## Ba2Ag2CoO2Se2 (I4/mmm)
rVV10 results
remark: doubtful: it includes the strain energy of another functional's geometry
energy of formation: -1.32 eV/atom

## Zr2C (P-3m1)
HSE06 hybrid DFT results
energy of formation: -0.73 eV/atom

## Y3PdAl5 (P-62m)
GGA-PBEsol results
energy of formation: -0.68 eV/atom

## InSnSb (P3m1)
SevenNet-0 (machine-learned potential) results
energy of formation: -0.02 eV/atom

## SrGe2Br5Cl (Cm)
r2SCAN meta-GGA results
energy of formation: -1.30 eV/atom

## NiNbTe (P3m1)
r2SCAN+rVV10 results
energy of formation: 0.05 eV/atom

## Au2Zn (Cmc21)
r2SCAN meta-GGA results
energy of formation: -0.15 eV/atom

## Sr2Zn2In2GaPb3 (C2)
PET-OMat-S (machine-learned potential) results
energy of formation: -0.24 eV/atom

## MgGeSnS3 (P3m1)
GGA-PBEsol results
energy of formation: -0.70 eV/atom

## Ba4PBiO (I4mm)
GGA-PBEsol results
energy of formation: -1.50 eV/atom

## Pb6S3SeTe2 (C2/m)
PET-OMat-S (machine-learned potential) results
energy of formation: -0.49 eV/atom

## BiPO4 (Cmcm)
HSE06 hybrid DFT results
remark: doubtful: it includes the strain energy of another functional's geometry
energy of formation: -2.04 eV/atom
experiment: BiPO4 (monoclinic, P21/c): formation enthalpy = -1173 kJ/mol

## MoPdNi2Ge2 (P4mm)
AM05 results
remark: doubtful: it includes the strain energy of another functional's geometry
energy of formation: -0.25 eV/atom

## ordered HfS1.5Se0.5 (Pm)
HSE06 hybrid DFT results
remark: doubtful: it includes the strain energy of another functional's geometry
energy of formation: -1.69 eV/atom

## WGe2 (P6222)
HSE06 hybrid DFT results
energy of formation: 0.15 eV/atom

## Ba2CdO3 (Immm)
r2SCAN meta-GGA results
energy of formation: -2.22 eV/atom